Calculated properties

According to r²SCAN+U, Sr3Fe3TaSi2O14 [P321] has a mean vibrational wavenumber of the Sr sublattice of 128 cm^-1, a mean vibrational wavenumber of the Fe sublattice of 269 cm^-1, a mean vibrational wavenumber of the Ta sublattice of 164 cm^-1, a mean vibrational wavenumber of the Si sublattice of 577 cm^-1 and a mean vibrational wavenumber of the O sublattice of 453 cm^-1.
According to r²SCAN, LaAg2O4 [C2/c] has a c_V(298 K) of 0.348 J g⁻¹ K⁻¹.
According to r²SCAN, Sn3Zn2O8 [P6_3mc, #186] (T/K = 600) has a κ_L along a in a single 100 nm grain of 3.5 W/mK, a phonon thermal conductivity in the b direction inside one 100 nm grain of 3.5 W/mK and a grain-interior phonon thermal conductivity parallel to c at 100 nm grain size of 1.8 W/mK.
At the HSE06 + spin-orbit coupling level, AgAuTeSe3 [P21/m] shows an undoped σ/τ along the least conducting axis at 300 K of 0.0038 ×10¹⁸ per Ω m s, an undoped σ/τ along the least conducting axis at 600 K of 0.17 ×10¹⁸ per Ω m s and an undoped σ/τ along the least conducting axis at 900 K of 0.80 ×10¹⁸ per Ω m s.
At the r²SCAN level, SrB2Se6 [Cmc2_1, #36] shows an average electronic permittivity ε_el of 5.70, an orientationally averaged static dielectric constant ε(0) of 8.8, an average polar optical phonon energy ħω_po of 16 meV and a mean phonon frequency of 30 meV.
According to r²SCAN + spin-orbit coupling, conduction electrons in Bi2Ba3TeO9 [P-3c1, #165] has a S (600 K, doping 1e+18 cm⁻³) of -510 μV K⁻¹, a S (600 K, doping 1e+19 cm⁻³) of -314 μV K⁻¹, a S (600 K, doping 1e+20 cm⁻³) of -136 μV K⁻¹ and a S (600 K, doping 1e+21 cm⁻³) of -46 μV K⁻¹.
At the r²SCAN level, HT-clinoenstatite MgSiO3 shows a dω_max/dP of 6.6 cm-1/GPa, a mode Grüneisen parameter γ(ω_max) of 0.72, a lowest mode Grüneisen constant from 50 cm-1 upwards of -0.5 and a B_0 of 118 GPa. Measurements on it find a bulk modulus of 104 GPa (clinoenstatite HP-C2/c, high-pressure phase).
At the HSE06 + spin-orbit coupling level, holes in NaCa4(BO3)3 [Ama2] (remark: The holes are so heavy that they may hop rather than move in bands, which the calculation assumes) shows a S (300 K, doping 1e+18 cm⁻³) of 741 μV K⁻¹, a S (300 K, doping 1e+19 cm⁻³) of 542 μV K⁻¹, a S (300 K, doping 1e+20 cm⁻³) of 344 μV K⁻¹ and a S (300 K, doping 1e+21 cm⁻³) of 141 μV K⁻¹.